Simulation summary

At the r²SCAN with HSE06 band edges level, Sc incorporated on the Mg sublattice in wurtzite-derived Mg₂PN₃ (in the growth that favours it most) shows a midgap formation energy of 0.92 eV.
At the r²SCAN with HSE06 band edges level, Nb incorporated on the Ti sublattice in ordered Hf₀.₅Ti₀.₅O₂ (I4₁/a, tetragonal) (in the growth that favours it most) (remark: further charges may be stable) shows a midgap formation energy of -0.89 eV.
According to r²SCAN with HSE06 band edges, K incorporated on the Ba sublattice in walstromite (BaCa₂Si₃O₉) (in the growth that favours it most) (remark: further charges may be stable) has a midgap formation energy of -0.66 eV.
According to r²SCAN with HSE06 band edges, Cl incorporated on the O sublattice in titanium tin oxide (TiSnO₄) (Cm, monoclinic) (site 2a at 0.12 0 0.78, in the growth that favours it most) (remark: further charges may be stable) has a midgap formation energy of 0.65 eV.